First-principles data

Within r²SCAN, KB21H18 (C2) is found to have a calculated band gap of 4.67 eV.